Task: estimate the r2SCAN on HSE06 geometries result for Sn on Ga's site next to a vacancy of Zn in InGaZnO4 (space group P2/m) (Ga and Zn ordered in rows, charge 0, spin 1/2, about C1 symmetry, nucleus: Zn with 4 O at 1.96 to 2.01 Å, 4.4 Å from the atom with the most spin) (remark: this charge is never the stable one; the isotropic part lacks core polarization).
Answer: isotropic ⁶⁷Zn hyperfine coupling a -4.89 MHz and axial ⁶⁷Zn hyperfine coupling b (A∥ = a + 2b) 0.88 MHz

Q: What does PBEsol on HSE06 geometries give for Sb incorporated on the Zn sublattice (Sb_Zn) in wurtzite OZn (space group P6_3mc) (charge +2, spin 1/2, about C3v symmetry, nucleus: Zn with 4 O at 1.93 to 2.09 Å, 3.35 Å from the atom with the most spin, mean of 3 alike) (remark: this charge is never the stable one; the isotropic part lacks core polarization)?
A: The isotropic ⁶⁷Zn hyperfine coupling a is 1.02 MHz and the axial ⁶⁷Zn hyperfine coupling b (A∥ = a + 2b) is 0.37 MHz.